Computed values

1. La2PtS [R-3m]: hybrid DFT (HSE06) bulk modulus K 71 GPa
2. Mo3Ru2Ni [P-6m2]: HSEsol bulk modulus K 307 GPa